Computed values

At the r2SCAN+rVV10 level, the reaction Ni(CO)4 → Ni(CO)3* + CO (neutral ligand's displacement) on hydroxylated (0001) surface of α-Al2O3 with a bridging OH density of 15.3 nm⁻² (1.37 nm² cell) (remark: not checked against measurements) shows an adsorption energy before reaction (negative if bound) of -0.48 eV, a reaction energy (from the separated reactants to the separated products) of 0.35 eV, a reaction energy (from the separated reactants to the adsorbed products, before desorption) of 0.26 eV and a desorption energy of the gaseous product of 0.08 eV.